Calculated properties

Task: estimate the r2SCAN+SOC result for Cl substituting for Se (next to 2 Sc and 4 Y) in YScSe2 [P4/mmm] (1 in 16) (remark: doubtful: it includes the strain energy of another functional's geometry).
Answer: substitution energy 1.23 eV

Task: estimate the r2SCAN+SOC result for Pb substituting for Ga in Rh2Ga2Ge [P-3m1] (1 in 12) (remark: doubtful: it includes the strain energy of another functional's geometry).
Answer: substitution energy 1.05 eV

Task: estimate the r2SCAN result for Ge substituting for C (next to 3 Mo and 3 Zr) in Zr2TiMoC4 [R3m] (1 in 16) (remark: doubtful: the cell, or its vacuum, may be too small for this result).
Answer: substitution energy 1.89 eV

Task: estimate the PBEsol result for a substitutional nitrogen impurity at the oxygen site (NO) (site 5 of 8) in MgCdZn6O8 [No. 6] (1 out of 16).
Answer: substitution energy 4.63 eV

Task: estimate the HSE06 result for Ge substituting for As in B4P2AsSb [Cm] (1 in 4) (remark: doubtful: it includes the strain energy of another functional's geometry).
Answer: substitution energy 1.28 eV

Task: estimate the SCAN+rVV10 result for Lu substituting for La in La2Y2Zr3O12 [R-3] (1 in 4) (remark: doubtful: it includes the strain energy of another functional's geometry).
Answer: substitution energy 0.29 eV

Q: What does HSE06 give for a substitutional germanium impurity at the silicon site (GeSi) (site 1 of 3) in Zr2Co3Si5 [No. 15] (1 out of 20)?
A: The substitution energy is 0.70 eV.

Q: What does r2SCAN+rVV10+SOC give for a substitutional tungsten impurity at the molybdenum site (WMo) (site 2 of 4) in Mo9Pt2Ag [No. 10] (1 out of 18) (remark: doubtful: it includes the strain energy of another functional's geometry)?
A: The substitution energy is 0.20 eV.

Task: estimate the PBEsol result for As substituting for Se (next to 6 Sn) in SrSn2Se3 [P-3m1] (1 in 12).
Answer: substitution energy 1.29 eV

Q: What does r2SCAN give for In substituting for Al in ScAl2Si [P4/mmm] (1 in 16)?
A: The substitution energy is 0.39 eV.

Q: What does PET-MAD-S 1.6 (machine-learned potential) give for a substitutional arsenic impurity at the palladium site (AsPd) in pyrite-type PdN2 [No. 205] (1 out of 16)?
A: The substitution energy is 1.42 eV.

Task: estimate the vdW-DF2 result for a substitutional titanium impurity at the silicon site (TiSi) in gamma-Ni2SiO4 (1 out of 4).
Answer: substitution energy -1.65 eV

Task: estimate the PET-OMAD-S (machine-learned potential) result for Br substituting for I in Na2TcI6 [R-3] (1 in 24) (remark: doubtful: it includes the strain energy of another functional's geometry).
Answer: substitution energy -0.43 eV

Task: estimate the r2SCAN+SOC result for a substitutional tin impurity at the bismuth site (SnBi) in Pt9In2Bi [No. 123] (1 out of 4) (remark: doubtful: it includes the strain energy of another functional's geometry).
Answer: substitution energy -1.75 eV

Task: estimate the HSE06 result for Pb substituting for Bi in Pd5BiSe [P4/mmm] (1 in 4) (remark: doubtful: it includes the strain energy of another functional's geometry).
Answer: substitution energy -0.17 eV

Q: What does r2SCAN give for P substituting for Se in Y2TeSe [P63/mmc] (1 in 8)?
A: The substitution energy is -0.34 eV.